Crystal	Space group	Case	Theory	Remark	Result
a regular Si-N bond near the interface of nitrided SiO2 on the polar faces of 4H-SiC	-	1.6 Å into the amorphous SiO2 from interface 1, the Si face, (0001), of 4H-SiC against nitrided SiO2, total charge 0, reaction: Si-N + HF → Si-F + H-N	r²SCAN + transition-state theory with a kT/h prefactor	one path at one site in one model; may include a change elsewhere in the stack; not checked against measurements	log10 of the zero-point-corrected forward rate per second (at 125 °C) -0.9; log10 of the zero-point-corrected forward rate per second (at 400 °C) 5.0; log10 of the zero-point-corrected reverse rate per second (at 125 °C) -1.9; log10 of the zero-point-corrected reverse rate per second (at 400 °C) 4.4
zinc-blende GaAs	F-43m	Be on Ga's site next to Se on As's site, charge 0, atom: Ga with 3 As at 2.44 to 2.45 Å and 1 Se at 2.55 Å, 2.6 Å from the defect	PBEsol ΔSCF on r²SCAN geometries	such values missed their lab check, which had only other elements; one k-point can split like atoms by about 0.3 eV	core-level Ga 2p binding-energy shift (relative to the perfect crystal) 0.29 eV
Σ3 (110) twist grain boundary in bcc Mo	-	uniaxial strain along the GB normal at 0 K with no lateral strain, 39-site bicrystal supercell, shortest dimension 2.7 Å, 15 Å between GBs, E_cut = 450 eV, zero strain at the clean bicrystal length, positive in tension	DFT (PBEsol)	-	normal stress (at 0% strain) 0.0 GPa; normal stress (at 3% strain) 11.7 GPa; normal stress (at 6% strain) 21.6 GPa; normal stress (at 9% strain) 29.0 GPa; normal stress (at 12% strain) 34.3 GPa; normal stress (at 15% strain) 38.4 GPa
the reaction Si3H8* + Cl* → SiH3SiH2SiH2* + HCl* on Si/Ti-terminated C54-TiSi2(131) (axes a < b < c)	-	-	harmonic transition-state theory on r²SCAN+rVV10//rev-vdW-DF2	the same calculation in rev-vdW-DF2 missed its lab check on barriers; close to its periodic image, so may depend on the cell's size; a reactant or product has no intact minimum	log10 of the forward rate constant in s⁻¹ (200 °C, per site at unit coverages) -10.6; log10 of the forward rate constant in s⁻¹ (300 °C, per site at unit coverages) -6.5; log10 of the forward rate constant in s⁻¹ (400 °C, per site at unit coverages) -3.6
amorphous In-Ga-Zn-O (In:Ga:Zn = 1:1:4)	-	H atom (neighbours Zn at 1.60 Å (which has 3 O), Zn at 1.89 Å (4 O); nearest O at 2.78 and 2.78 Å) at an O vacancy holding one H (charge 0; as H on metal; the missing O was bonded to 1 Ga and 2 Zn; nearest metals Zn at 1.7 Å, Ga at 1.8 Å, Zn at 2.1 Å, Zn at 3.1 Å and Zn at 3.2 Å)	HSE06 on r²SCAN geometries	not checked against measurements; a learned potential made the glass; it may ionize in a larger cell; this form is never the stable one in HSE06	isotropic ¹H hyperfine coupling 136 MHz; principal ¹H hyperfine value (smallest in size) 133 MHz; principal ¹H hyperfine value (middle in size) 134 MHz; principal ¹H hyperfine value (largest in size) 143 MHz
hydroxylated α-Al2O3(0001) surface with 15.3 bridging OH groups per nm²	-	band of the C-H stretch of CH bonded to two C and Ru (the lower in wavenumber of 2 such; 3 modes per cell) at the reacting site after the step Ru(chd)(CO)3 → Ru(chd)(CO)2* + CO (chd = 1,3-cyclohexadiene), 1.4 nm² supercell	rev-vdW-DF2	not checked against measurements; the product may have lower forms	infrared intensity (per cell, field normal to the surface) 9.1 km/mol
tetragonal germanium(IV) oxide	-	Ru on the Ge site (Ru_Ge), charge 0, spin 1, about D2h symmetry, nucleus: Ge with 6 O at 1.86 to 1.92 Å, 2.91 Å from the atom with the most spin, mean of 2 alike	PBEsol on HSE06 geometries	-	quadrupole coupling eQVzz/h of ⁷³Ge -20.9 MHz; net spin on the atom (in its Voronoi cell) -0.002 electrons
bare (0001) face of beta-Si3N4	-	C atom (bonded to 3 H and Pt; C-Pt 2.03 Å; one of 2 alike) of intact adsorbed Pt(MeCp)Me3, adsorption density 0.67 nm⁻²	HSE06 ΔSCF on r²SCAN+rVV10 geometries	not checked against measurements; the surface is metastable, as it has a lower form; partly dissociated, with a bond stretched by over 18%; at best metastable, as a reacted form is lower	core-level C 1s binding-energy shift (relative to C bonded to 3 H and Pt in gaseous Pt(MeCp)Me3) 0.05 eV